First-principles data

PBEsol run on CuCd2Al intermetallic in Pm finished: ρ_calc = 7.449 g/cm³, average distance from each atom to its closest neighbor = 2.596 angstrom, a-axis length = 6.763 angstrom, b-axis length = 3.032 angstrom, lattice parameter c = 6.860 angstrom, β (conventional cell) = 91.82 degrees
PBE+D3(BJ) run on TaMoS2Se2 in P3m1 finished: ρ_calc = 7.179 g/cm³, average distance from each atom to its closest neighbor = 2.477 angstrom, a-axis length = 3.290 angstrom, lattice parameter c = 12.31 angstrom, ⟨d⟩ from the Ta site to its 6 NNs = 2.516 angstrom